{"formula": "C49 TiSi2(131) surface", "sg": "Cmcm", "case": "sites: 1", "xc": "RPA, on RPBE's structures", "nitrogen adsorption energy in the random phase approximation [eV]": -0.93}